LaTaO4 (space group C2/c), on the lattice of YTaO4; DFT (r2SCAN); computed band gap 4.71 eV